{"compound": "O vacancy–H complex near the amorphous Al2O3/bixbyite In2O3(001) interface", "system": "4.7 Å away from interface 1, within the bixbyite In2O3", "method": "TASK", "remark": "one site in one model; the passivant doesn't stay bonded at the defect; its depth differs with its charge; the same calculation in HSE06 missed its lab check", "ε(+3/+1) relative to the valence band maximum of bixbyite In2O3 [eV]": 1.29}